First-principles data

| Compound | Symmetry | Case | Functional | Remark | ΔH_f [eV/atom] |
|---|---|---|---|---|---|
| ZrPtS2Se2 | Pm | sheet, 1 layer | PBE+D3(BJ) | - | -0.79 |
| Ti2N2S | Cmc21 | - | GGA-PBEsol | - | -1.30 |
| Pb2LaPO6 | Fm-3m | - | RPBE | - | -1.73 |
| Ga2TeSe | P3m1 | - | PBE+D3(BJ) | - | -0.42 |
| Rb2AgInBr6 | Fm-3m | - | MACE-MPA-0 (machine-learned potential) | - | -1.27 |
| LiGaSe2 | R3m | - | optB88-vdW | doubtful: it includes the strain energy of another functional's geometry | -0.88 |
| HfTaS2Te2 | P2/m | - | DFT-LDA | doubtful: it includes the strain energy of another functional's geometry | -1.01 |
| Ge3Sn | C2/m | - | PET-OMat-S (machine-learned potential) | - | 0.06 |
| InGaAl2As2Sb2 | Fmm2 | - | GGA-PBEsol | - | -0.19 |
| ScAlGa | Imma | - | PET-OMAD-S (machine-learned potential) | - | -0.54 |
| Cs2SrPbF6 | Fm-3m | - | GGA-PBE | - | -2.95 |
| InAlPSb | P3m1 | - | r2SCAN+D3(BJ) | doubtful: it includes the strain energy of another functional's geometry | -0.23 |
| Ta2AsP | Imm2 | - | PET-OMat-S (machine-learned potential) | - | -0.72 |
| hexagonal Pd2Ge | P-62m | - | GGA-PBE | doubtful: it includes the strain energy of another functional's geometry | -0.49 |
| ScInO3 | R32 | - | r²SCAN | - | -2.84 |
| Rb2PdC2 | P-3m1 | - | PET-OMat-S+D3(BJ) (machine-learned potential) | - | 0.03 |
| VPBr | P63mc | sheet, 1 monolayer | DFT-LDA | doubtful: it includes the strain energy of another functional's geometry | -0.49 |
| ZnSiN2 | R3m | - | PET-MAD-S 1.6 (machine-learned potential) | - | -0.69 |
| TaNbW2Se8 | Pmm2 | - | rev-vdW-DF2 | doubtful: it includes the strain energy of another functional's geometry | -0.68 |
| Ti3Nb3Bi2 | R32 | - | GGA-PBEsol | - | -0.11 |
| Sc4Sb4SeS5Te6 | - | sheet | GGA-PBEsol | - | -0.82 |
| PtPdNi2Si4 | Pm | - | MACE-MPA-0 (machine-learned potential) | - | -0.56 |
| PtNiCuAl3 | R3m | - | r²SCAN | - | -0.35 |
| Sn5ZnO6 | Pm | sheet, 1 monolayer | r2SCAN+D3(BJ) | - | -1.29 |
| SnGeSi4O12 | C2 | - | GGA-PBE | - | -2.34 |
| SiGe3O8 | P-4m2 | - | GGA-PBEsol | doubtful: it includes the strain energy of another functional's geometry | -1.78 |
| Sn6Ge3Si5 | Cm | - | MACE-MPA-0 (machine-learned potential) | - | 0.10 |
| ZrNb3 | Cmmm | - | PET-OMAD-S (machine-learned potential) | - | 0.05 |
| WTi3O8 | C222 | - | GGA-PBEsol | - | -2.81 |
| Sn2Pb2SSe2Te | Pmmm | - | DFT-LDA | - | -0.41 |
| InGaNAs | P3m1 | - | GGA-PBEsol | - | -0.11 |
| SnHfO3 | R-3 | sheet, 1 monolayer | GGA-PBE | doubtful: it includes the strain energy of another functional's geometry | -2.58 |